Simulation summary

Formula  Symmetry  Case  Functional  Remark  Result
alpha-Si3N4  P31c  interstitial P  r2SCAN with HSE06 band edges  a lower state may be missing  E_ZPL (hole capture, initial charge -1) 3.52 eV; Franck–Condon shift for hole capture at charge -1 1.15 eV; ⟨ħω⟩ (h⁺ capture, initial q = -1) 64 meV; lower bound on the Huang–Rhys factor S for hole capture in charge state -1 18.0; crossing-point barrier for nonradiative multiphonon hole capture by the center in charge state -1 1.22 eV; emission FWHM at 300 K for hole capture in charge state -1 0.70 eV
monocation [Cu(C5H5N)(H2O)2]⁺ in water solution  -  distorted T-shaped, singlet, ligand bound by 1 ring N; ligand, in any protonation state: pyridine  B3LYP-D4/C-PCM with no outer waters  -  distance from the most positive H to its bonded O atom 0.971 Å; vibrational ZPE 364.2 kJ/mol; coordination number of Cu 3